BaAg₂InGa (Imm2) was studied in DFT (r2SCAN), where its atomic volume equals 25.1 Å³ per atom.
Within DFT (r2SCAN), YRu₂RhGa₄ (R-3m) is found to have a worst-axis ρ_0λ of 51.9 ×10⁻¹⁶ Ω m².
Ti2NbC (R-3m) was studied in DFT (r2SCAN), where its D_calc equals 5.79 g cm⁻³.
La₁₁Ni₄Sn₆ (C2/m) was studied in DFT (r2SCAN), where its atomic volume equals 29.7 Å³ per atom.
Within DFT (r2SCAN), V₂Al₅ (P4/mbm) is found to have an average Bader volume of V of 13.5 Å³ and an average Bader volume of Al of 17.0 Å³.
GaSbTe₃ (P2₁/m) was studied in r2SCAN+rVV10, where its m_h* along b equals 0.28 m0, its effective hole mass along a direction 10° from the a axis equals 0.69 m0 and its m_h* (10° from c*) equals 2.0 m0.
Mg₂Pt₂Zn₃ (C2/m) was studied in DFT (r2SCAN), where its volume-normalised absorption cross-section of a small spherical particle in water over 400–700 nm equals 17 μm²/μm³ and its volume-normalised absorption cross-section of a small spherical particle in water over 700–1350 nm equals 4.9 μm²/μm³.
Within DFT (r2SCAN), CuZn₂ (C2/m) is found to have a mean atoms-in-molecules (AIM) charge on Cu of -0.16 e and a mean atoms-in-molecules (AIM) charge on Zn of 0.08 e.
Within r2SCAN+rVV10, Y5SnS5 (C2/m) is found to have a volume-normalised absorption cross-section of a small spherical particle in water over 400–700 nm of 13 μm²/μm³ and a volume-normalised absorption cross-section of a small spherical particle in water over 700–1350 nm of 8.7 μm²/μm³.
C₇H₁₂Ag₃N₃O₆S (P-1) was studied in r2SCAN+rVV10, where its principal component of the electric field gradient at the sulfur site equals 1.63 ×10²¹ V/m², its quadrupole asymmetry parameter for sulfur equals 0.74, its magnitude of the S quadrupole coupling constant equals 2.73 MHz and its S NQR frequency ν_NQR (highest line) equals 1.48 MHz.
Ag3MnF8 (C222) was studied in r2SCAN+U, where its d ln M/d ln V equals -0.06 and its bulk modulus (K) equals 21.4 GPa.
Y₃Rh₇Zn₂ (R-3m) was studied in DFT (r2SCAN), where its reflectivity at 450 nm equals 60 %, its reflectivity at 550 nm equals 63 %, its reflectivity at 633 nm equals 64 % and its reflectivity at 650 nm equals 63 %.
Within r2SCAN+rVV10, Ga₆GeTe₁₀ (C2) is found to have a density of states effective mass for electrons of 1.2 m0, a CB effective density of states at 300 K of 3.3e+19 per cm³, an energy separation to the next conduction band of 0.13 eV, a hole effective mass m_p* of 0.95 m0, a hole DOS effective mass of 1.4 m0 and a valence-band effective DOS at 300 K of 4e+19 per cm³.
PmPuO4 (R-3m) was studied in DFT (r2SCAN), where its magnitude of the Pu spin magnetic moment with spin-orbit coupling, excluding 4f moments equals 2.70 Bohr magnetons and its net spin magnetic moment with spin-orbit coupling, excluding 4f moments equals 2.90 μB per formula unit.
weberite Pb₂Sb₂O₇ (Ima2) was studied in r2SCAN shifted to the HSE06 gap, where its real part of the refractive index for E ∥ a at 589 nm equals 2.23, its refractive index n_b at 589 nm equals 2.26 and its refractive index at 589 nm for light polarized along c equals 2.23.
K₂BaThSe₄ (P2/m) was studied in r2SCAN+rVV10, where its m_h* along b equals 0.85 m0, its m_h at 4° to the (100) plane normal equals 0.93 m0 and its hole band mass in a direction inclined at 4° to [001] equals 3.1 m0.